formula, system, theory, remark, result
amorphous SiO2 of low density, "one CO2 molecule, at one cell's lowest site, centred 3 Å from the nearest atom of the undisturbed glass, closest contact C to O 3.01 Å, at rest", r2SCAN+rVV10, the glass is a bond-switching model, rigid-host harmonic frequency ω of guest mode 7 (in descending order of frequency) 60 cm-1; rigid-host harmonic frequency ω of guest mode 8 (in descending order of frequency) 50 cm-1; rigid-host harmonic frequency ω of guest mode 9 (in descending order of frequency) 50 cm-1
Si40C44H60 model of a-SiC:H at 42 at% H, "one NH3 molecule, static geometry at the minimum-energy site of one simulation cell, centre 2.42 Å from the closest atom of the guest-free glass, closest contact H···H = 1.77 Å", r2SCAN+rVV10, the glass is a bond-switching model, rigid-host harmonic frequency ω of guest mode 7 (in descending order of frequency) 240 cm-1; rigid-host harmonic frequency ω of guest mode 8 (in descending order of frequency) 190 cm-1; rigid-host harmonic frequency ω of guest mode 9 (in descending order of frequency) 190 cm-1; rigid-host harmonic frequency ω of guest mode 10 (in descending order of frequency) 170 cm-1; rigid-host harmonic frequency ω of guest mode 11 (in descending order of frequency) 100 cm-1; rigid-host harmonic frequency ω of guest mode 12 (in descending order of frequency) 80 cm-1
porous low-k organosilicate glass (SiCOH) with two methyl groups per three Si atoms (simulated as Si27C18O45H54), "one CO molecule, saddle point at a single cell's diffusion bottleneck, whose center is 3.02 Å from the closest atom of the guest-free glass, closest contact d(O–H) = 2.97 Å", r2SCAN+rVV10, "the glass is a bond-switching model; a lower path may be missing; the top is approximate, as no saddle converged", maximum guest harmonic frequency in the frozen-host approximation 2190 cm-1; 2nd highest harmonic frequency of the guest (host atoms fixed) 50 cm-1; rigid-host harmonic frequency ω of guest mode 3 (in descending order of frequency) 40 cm-1
amorphous silicon oxycarbide with 9% C and no H (modelled as Si42C10O64), "one CH4 molecule, at one cell's bottleneck, in a ring of 12 Si, 1 C and 11 O atoms, centred 2.7 Å from the nearest atom of the undisturbed glass, closest contact H to O 2.16 Å, at the transition state", r2SCAN+rVV10, the glass is a bond-switching model, maximum guest harmonic frequency in the frozen-host approximation 3230 cm-1; 2nd highest harmonic frequency of the guest (host atoms fixed) 3150 cm-1; rigid-host harmonic frequency ω of guest mode 3 (in descending order of frequency) 3130 cm-1; rigid-host harmonic frequency ω of guest mode 4 (in descending order of frequency) 3030 cm-1; rigid-host harmonic frequency ω of guest mode 5 (in descending order of frequency) 1560 cm-1; rigid-host harmonic frequency ω of guest mode 6 (in descending order of frequency) 1550 cm-1
borophosphosilicate glass with three B and two P to 14 Si (modelled as Si28B6P4O75), "one HCl molecule, at one cell's lowest site, centred 3.07 Å from the nearest atom of the undisturbed glass, closest contact H to O 1.88 Å, at rest", r2SCAN+rVV10, "the glass is a bond-switching model; for the intact gas, which may also react with the glass", maximum guest harmonic frequency in the frozen-host approximation 2710 cm-1; 2nd highest harmonic frequency of the guest (host atoms fixed) 520 cm-1; rigid-host harmonic frequency ω of guest mode 3 (in descending order of frequency) 370 cm-1; rigid-host harmonic frequency ω of guest mode 4 (in descending order of frequency) 130 cm-1; rigid-host harmonic frequency ω of guest mode 5 (in descending order of frequency) 110 cm-1; rigid-host harmonic frequency ω of guest mode 6 (in descending order of frequency) 80 cm-1
organosilica glass (SiCOH) with equimolar CH3 and Si (model composition Si22C22O33H66), "one H2 molecule, static geometry at the minimum-energy site of one simulation cell, centre 2.39 Å from the closest atom of the guest-free glass, closest contact H···H = 2.47 Å", r2SCAN+rVV10, the glass is a bond-switching model, maximum guest harmonic frequency in the frozen-host approximation 4350 cm-1; 2nd highest harmonic frequency of the guest (host atoms fixed) 290 cm-1; rigid-host harmonic frequency ω of guest mode 3 (in descending order of frequency) 240 cm-1; rigid-host harmonic frequency ω of guest mode 4 (in descending order of frequency) 190 cm-1; rigid-host harmonic frequency ω of guest mode 5 (in descending order of frequency) 150 cm-1; rigid-host harmonic frequency ω of guest mode 6 (in descending order of frequency) 120 cm-1
vitreous Ta2O5, "one H2O molecule, transition-state structure in the ring of 6 Ta and 6 O forming one cell's limiting constriction, whose centre lies 0.98 Å from the nearest atom of the undistorted network, shortest contact 1.75 Å from guest H to host O", r2SCAN+rVV10, "a learned potential made the glass; bonds of the glass change; for the intact gas, which may also react with the glass; a lower path may be missing; the top is approximate, as no saddle converged", maximum guest harmonic frequency in the frozen-host approximation 3690 cm-1; 2nd highest harmonic frequency of the guest (host atoms fixed) 3430 cm-1; rigid-host harmonic frequency ω of guest mode 3 (in descending order of frequency) 1600 cm-1; rigid-host harmonic frequency ω of guest mode 4 (in descending order of frequency) 710 cm-1; rigid-host harmonic frequency ω of guest mode 5 (in descending order of frequency) 650 cm-1; rigid-host harmonic frequency ω of guest mode 6 (in descending order of frequency) 470 cm-1
hydrogenated amorphous carbon (a-C:H) with 36% H (modelled as C96H54), "one NH3 molecule, at one cell's bottleneck, in a ring of 21 C atoms, centred 1.25 Å from the nearest atom of the undisturbed glass, closest contact H to H 1.65 Å, at the transition state", r2SCAN+rVV10, "the glass is a bond-switching model; for the intact gas, which may also react with the glass", maximum guest harmonic frequency in the frozen-host approximation 3670 cm-1; 2nd highest harmonic frequency of the guest (host atoms fixed) 3560 cm-1; rigid-host harmonic frequency ω of guest mode 3 (in descending order of frequency) 3460 cm-1; rigid-host harmonic frequency ω of guest mode 4 (in descending order of frequency) 1650 cm-1; rigid-host harmonic frequency ω of guest mode 5 (in descending order of frequency) 1620 cm-1; rigid-host harmonic frequency ω of guest mode 6 (in descending order of frequency) 1020 cm-1
non-crystalline SiO2 with 1 mol of OH per 6 mol of Si (simulation cell Si36O75H6), "one HCl molecule, transition-state structure in the ring of 7 Si and 7 O forming one cell's limiting constriction, whose centre lies 2 Å from the nearest atom of the undistorted network, shortest contact 1.82 Å from guest H to host O", r2SCAN+rVV10, the glass is a bond-switching model; a lower path may be missing, maximum guest harmonic frequency in the frozen-host approximation 2600 cm-1; 2nd highest harmonic frequency of the guest (host atoms fixed) 550 cm-1; rigid-host harmonic frequency ω of guest mode 3 (in descending order of frequency) 480 cm-1; rigid-host harmonic frequency ω of guest mode 4 (in descending order of frequency) 270 cm-1; rigid-host harmonic frequency ω of guest mode 5 (in descending order of frequency) 170 cm-1
glassy phosphosilicate network of composition Si32P4O74 with 0.125 P atoms per Si, "one H2O molecule, at rest in the lowest-energy site of one cell, centered 2.16 Å from the nearest atom of the pristine glass, shortest contact H–O 1.70 Å", r2SCAN+rVV10, the glass is a bond-switching model, rigid-host harmonic frequency ω of guest mode 7 (in descending order of frequency) 320 cm-1; rigid-host harmonic frequency ω of guest mode 8 (in descending order of frequency) 300 cm-1; rigid-host harmonic frequency ω of guest mode 9 (in descending order of frequency) 260 cm-1
"a-SiBCN (8 at.% H, Si28B24N54C8H10 supercell)", "one triplet O2 molecule, at rest in the lowest-energy site of one cell, centered 2.52 Å from the nearest atom of the pristine glass, shortest contact O–H 2.30 Å", r2SCAN+rVV10, the glass is a bond-switching model; the search can miss sites where the gas takes an electron or reacts, maximum guest harmonic frequency in the frozen-host approximation 1570 cm-1; 2nd highest harmonic frequency of the guest (host atoms fixed) 140 cm-1; rigid-host harmonic frequency ω of guest mode 3 (in descending order of frequency) 120 cm-1; rigid-host harmonic frequency ω of guest mode 4 (in descending order of frequency) 110 cm-1; rigid-host harmonic frequency ω of guest mode 5 (in descending order of frequency) 50 cm-1; rigid-host harmonic frequency ω of guest mode 6 (in descending order of frequency) 50 cm-1
hydrogenated amorphous SiCN with 39 atomic percent hydrogen (simulated as Si36N22C28H54), "one Xe atom, migration saddle point at a single cell's bottleneck, within a ring of 12 Si, 5 C and 7 N, nearest atom of the unperturbed glass 1.47 Å from the center, Xe–H the shortest contact at 2.54 Å", r2SCAN+rVV10, the glass is a bond-switching model, maximum guest harmonic frequency in the frozen-host approximation 130 cm-1; 2nd highest harmonic frequency of the guest (host atoms fixed) 120 cm-1
vitreous Si4O5N2, "one HF molecule, at rest in the lowest-energy site of one cell, centered 2.6 Å from the nearest atom of the pristine glass, shortest contact H–N 1.62 Å", r2SCAN+rVV10, "a learned potential made the glass; for the intact gas, which may also react with the glass", maximum guest harmonic frequency in the frozen-host approximation 2760 cm-1; 2nd highest harmonic frequency of the guest (host atoms fixed) 1040 cm-1; rigid-host harmonic frequency ω of guest mode 3 (in descending order of frequency) 920 cm-1; rigid-host harmonic frequency ω of guest mode 4 (in descending order of frequency) 240 cm-1; rigid-host harmonic frequency ω of guest mode 5 (in descending order of frequency) 190 cm-1; rigid-host harmonic frequency ω of guest mode 6 (in descending order of frequency) 80 cm-1
vitreous Si2N2O, "one He atom, bottleneck in one glass cell, saddle-point geometry, ring composition 6 Si + 4 N + 2 O, center-to-nearest-atom distance 1.88 Å in the unperturbed host, shortest contact r(He···O) = 2.02 Å", r2SCAN+rVV10, a learned potential made the glass, maximum guest harmonic frequency in the frozen-host approximation 770 cm-1; 2nd highest harmonic frequency of the guest (host atoms fixed) 580 cm-1
a-Si:H supercell of composition H12Si108 (hydrogen atomic fraction 10%), "one Ar atom, at rest in the lowest-energy site of one cell, centered 2.19 Å from the nearest atom of the pristine glass, shortest contact Ar–H 2.48 Å", r2SCAN+rVV10, a learned potential made the glass, maximum guest harmonic frequency in the frozen-host approximation 160 cm-1; 2nd highest harmonic frequency of the guest (host atoms fixed) 90 cm-1; rigid-host harmonic frequency ω of guest mode 3 (in descending order of frequency) 80 cm-1
"a-SiOCN (11 at.% H, Si40O40N18C10H14 supercell)", "one NO molecule, at rest in the lowest-energy site of one cell, centered 2.84 Å from the nearest atom of the pristine glass, shortest contact O–H 2.57 Å", r2SCAN+rVV10, the glass is a bond-switching model; the search can miss sites where the gas takes an electron or reacts, maximum guest harmonic frequency in the frozen-host approximation 1980 cm-1; 2nd highest harmonic frequency of the guest (host atoms fixed) 120 cm-1; rigid-host harmonic frequency ω of guest mode 3 (in descending order of frequency) 90 cm-1; rigid-host harmonic frequency ω of guest mode 4 (in descending order of frequency) 80 cm-1; rigid-host harmonic frequency ω of guest mode 5 (in descending order of frequency) 60 cm-1; rigid-host harmonic frequency ω of guest mode 6 (in descending order of frequency) 40 cm-1
sp²-bonded amorphous BN, "one Cl2 molecule, at rest in the lowest-energy site of one cell, centered 2.63 Å from the nearest atom of the pristine glass, shortest contact Cl–N 2.40 Å", r2SCAN+rVV10, "the glass is a bond-switching model; for the intact gas, which may also react with the glass", maximum guest harmonic frequency in the frozen-host approximation 400 cm-1; 2nd highest harmonic frequency of the guest (host atoms fixed) 240 cm-1; rigid-host harmonic frequency ω of guest mode 3 (in descending order of frequency) 190 cm-1; rigid-host harmonic frequency ω of guest mode 4 (in descending order of frequency) 150 cm-1; rigid-host harmonic frequency ω of guest mode 5 (in descending order of frequency) 120 cm-1; rigid-host harmonic frequency ω of guest mode 6 (in descending order of frequency) 90 cm-1
"SiN:H (amorphous, H content 20 at.%, model Si44N62H26)", "one CO molecule, at rest in the lowest-energy site of one cell, centered 2.26 Å from the nearest atom of the pristine glass, shortest contact C–H 2.28 Å", r2SCAN+rVV10, "the glass is a bond-switching model; for the intact gas, which may also react with the glass", maximum guest harmonic frequency in the frozen-host approximation 2130 cm-1; 2nd highest harmonic frequency of the guest (host atoms fixed) 240 cm-1; rigid-host harmonic frequency ω of guest mode 3 (in descending order of frequency) 200 cm-1; rigid-host harmonic frequency ω of guest mode 4 (in descending order of frequency) 190 cm-1; rigid-host harmonic frequency ω of guest mode 5 (in descending order of frequency) 140 cm-1; rigid-host harmonic frequency ω of guest mode 6 (in descending order of frequency) 70 cm-1
organosilicate glass (SiCOH) with 25% of the bridging O atoms replaced by CH2 (Si32C16O48H32 supercell), "one Ar atom, at rest in the lowest-energy site of one cell, centered 2.8 Å from the nearest atom of the pristine glass, shortest contact Ar–H 2.83 Å", r2SCAN+rVV10, the glass is a bond-switching model, maximum guest harmonic frequency in the frozen-host approximation 40 cm-1; 2nd highest harmonic frequency of the guest (host atoms fixed) 20 cm-1
OSG (SiCOH) with one methyl group per three Si atoms (modeled as Si30C10O55H30), "one HF molecule, at rest in the lowest-energy site of one cell, centered 2.34 Å from the nearest atom of the pristine glass, shortest contact H–O 1.63 Å", r2SCAN+rVV10, the glass is a bond-switching model, maximum guest harmonic frequency in the frozen-host approximation 3420 cm-1; 2nd highest harmonic frequency of the guest (host atoms fixed) 830 cm-1; rigid-host harmonic frequency ω of guest mode 3 (in descending order of frequency) 680 cm-1; rigid-host harmonic frequency ω of guest mode 4 (in descending order of frequency) 210 cm-1; rigid-host harmonic frequency ω of guest mode 5 (in descending order of frequency) 80 cm-1; rigid-host harmonic frequency ω of guest mode 6 (in descending order of frequency) 70 cm-1
vitreous HfSiO4, "one H2O molecule, at rest in the lowest-energy site of one cell, centered 2.44 Å from the nearest atom of the pristine glass, shortest contact H–O 1.57 Å", r2SCAN+rVV10, "a learned potential made the glass; bonds of the glass change; for the intact gas, which may also react with the glass", rigid-host harmonic frequency ω of guest mode 7 (in descending order of frequency) 600 cm-1; rigid-host harmonic frequency ω of guest mode 8 (in descending order of frequency) 290 cm-1; rigid-host harmonic frequency ω of guest mode 9 (in descending order of frequency) 220 cm-1
hydrogenated amorphous SiCN with 21 atomic percent hydrogen (simulated as Si46N32C26H28), "one H2O molecule, at rest in the lowest-energy site of one cell, centered 2.06 Å from the nearest atom of the pristine glass, shortest contact H–N 1.80 Å", r2SCAN+rVV10, "the glass is a bond-switching model; for the intact gas, which may also react with the glass", maximum guest harmonic frequency in the frozen-host approximation 3790 cm-1; 2nd highest harmonic frequency of the guest (host atoms fixed) 3090 cm-1; rigid-host harmonic frequency ω of guest mode 3 (in descending order of frequency) 1600 cm-1; rigid-host harmonic frequency ω of guest mode 4 (in descending order of frequency) 900 cm-1; rigid-host harmonic frequency ω of guest mode 5 (in descending order of frequency) 520 cm-1; rigid-host harmonic frequency ω of guest mode 6 (in descending order of frequency) 420 cm-1